r²SCAN gives zinc solute at the Σ7 CSL symmetric tilt boundary (321)[1̄11] in fcc iridium (one impurity atom per 0.83 nm²) (remark: not checked against measurements) an energy change on moving the solute from a substitutional site in bulk Ir to the free-surface site where cleavage leaves it of -0.78 eV.